{"compound": "Ca,W-codoped polar orthorhombic HfO₂ (Pca2₁) with 6.25% Ca and 6.25% W on the cation sites", "system": "stress-free, one Hf₂₈Ca₂W₂O₆₄ SQS, homogeneous ferroelectric reversal, oxygen shifting across the cation planes via the Pbcm phase", "method": "DFT-LDA", "remark": "not checked against measurements", "switching barrier [meV per formula unit]": 150.2, "energy of the reversed state relative to the start, with the dopants left in place [meV per formula unit]": 0.4, "spontaneous polarization (half the charge switched along c) [μC/cm²]": 67.6}
{"compound": "polar o-HfO₂ with 12.5% of the cations replaced by Gd and 3.12% of the O sites left vacant as compensation", "system": "film orientation (111), biaxial strain -2%, one Hf₂₈Gd₄O₆₂ SQS, switching path: uniform, via Pbcm, oxygen through the cation planes", "method": "r2SCAN+rVV10", "remark": "not checked against measurements", "switching barrier [meV per formula unit]": 179.8, "energy of the reversed state relative to the start, with the dopants left in place [meV per formula unit]": 28.6, "spontaneous polarization (half the charge switched along c) [μC/cm²]": 71.6, "spontaneous polarization (normal to the film) [μC/cm²]": 42.6}
{"compound": "Ca,Nb-codoped polar orthorhombic HfO₂ (Pca2₁) with 6.25% Ca and 12.5% Nb on the cation sites", "system": "zero stress, one Hf₂₆Nb₄Ca₂O₆₄ SQS supercell, best unconstrained minimum-energy path found for switching 32 f.u.", "method": "r2SCAN+rVV10", "remark": "not checked against measurements", "switching barrier [meV per formula unit]": 45.6}
{"compound": "polar orthorhombic (Pca21) ZrO2 with Ce on 12.5% of the cation sites", "system": "(001) film at +2% biaxial strain, one quasi-random Zr28Ce4O64 cell, uniform polarization reversal with the polar and spacer layers swapping roles", "method": "r2SCAN meta-GGA", "remark": "not checked against measurements", "switching barrier [meV per formula unit]": 9.9, "energy of the reversed state relative to the start, with the dopants left in place [meV per formula unit]": 3.8, "spontaneous polarization (half the charge switched along c) [μC/cm²]": 37.0}
{"compound": "polar o-Hf₀.₅Zr₀.₅O₂ with 3.12% of the cations replaced by Sr and 1.56% of the O sites left vacant as compensation", "system": "(001) film biaxially strained by +3%, one Zr₁₆Hf₁₅SrO₆₃ SQS, P reversal in 32 f.u., lowest path found, path unconstrained", "method": "DFT (PBEsol)", "remark": "not checked against measurements; the path passes a structure below both polar states; its saddle is one of uniform reversal", "switching barrier [meV per formula unit]": 7.3}
{"compound": "Pca2_1 ZrO₂:(La,Sc) with 6.25% La and 6.25% Sc on the cation sublattice and 3.12% charge-compensating V_O on the O sublattice", "system": "mechanically free, single SQS configuration Zr₂₈La₂Sc₂O₆₂, uniform polarization flip, spacer layers turn polar and polar layers turn into spacers", "method": "HSE06 on r2SCAN+rVV10 geometries", "remark": "not checked against measurements; a more distorted form of the stress-free polar phase is lower; includes an atom's hop to another site", "switching barrier [meV per formula unit]": 26.6}
{"compound": "Ca-substituted wurtzite ZnO (8.33% cation-site substitution)", "system": "(0001) film, -1% biaxial strain, Zn₄₄Ca₄O₄₈ SQS cell, homogeneous polarization switching via the h-BN-like structure", "method": "r2SCAN meta-GGA", "remark": "not checked against measurements", "switching barrier [meV per formula unit]": 265.8, "energy of the reversed state relative to the start, with the dopants left in place [meV per formula unit]": 0.1, "spontaneous polarization (half the charge switched along c) [μC/cm²]": 84.8}
{"compound": "Sr,Mo-codoped polar orthorhombic HfO₂ (Pca2₁) with 3.12% Sr and 3.12% Mo on the cation sites", "system": "mechanically free, single SQS configuration Hf₃₀SrMoO₆₄, uniform polarization flip, spacer layers turn polar and polar layers turn into spacers", "method": "DFT (PBEsol)", "remark": "not checked against measurements; another path to the same state is lower", "switching barrier [meV per formula unit]": 67.8}
{"compound": "polar o-Hf₀.₇₅Zr₀.₂₅O₂ with 6.25% of the cations replaced by Sc and 1.56% of the O sites left vacant as compensation", "system": "stress-free, one Hf₂₃Zr₇Sc₂O₆₃ SQS, homogeneous ferroelectric reversal, oxygen shifting across the cation planes via the Pbcm phase", "method": "DFT (PBEsol)", "remark": "not checked against measurements", "switching barrier [meV per formula unit]": 158.6, "energy of the reversed state relative to the start, with the dopants left in place [meV per formula unit]": 1.0, "spontaneous polarization (half the charge switched along c) [μC/cm²]": 66.9}
{"compound": "wurtzite GaN with Zn on 8.33% of the cation sites and Ge on 8.33% of the cation sites", "system": "stress-free, one quasi-random Ga40Zn4Ge4N48 cell, uniform polarization reversal through the layered hexagonal structure", "method": "DFT-LDA", "remark": "not checked against measurements", "switching barrier [meV per formula unit]": 448.1, "energy of the reversed state relative to the start, with the dopants left in place [meV per formula unit]": 0.9, "spontaneous polarization (half the charge switched along c) [μC/cm²]": 136.6}
{"compound": "Pca21 HfO₂ with N replacing 1.56% of the anions and F replacing 1.56% of the anions", "system": "stress-free Hf₃₂O₆₂NF supercell, lowest-barrier unconstrained polarization reversal pathway found in 32 f.u.", "method": "r2SCAN+rVV10", "remark": "not checked against measurements", "switching barrier [meV per formula unit]": 58.9}
{"compound": "Mg-Si co-doped wurtzite Al₀.₇₅Sc₀.₂₅N with 4.17% Mg and 4.17% Si on the cation sites", "system": "zero stress, one Al₃₂Sc₁₂Si₂Mg₂N₄₈ SQS supercell, best unconstrained minimum-energy path found for switching 48 f.u.", "method": "r2SCAN+rVV10", "remark": "not checked against measurements", "switching barrier [meV per formula unit]": 77.1}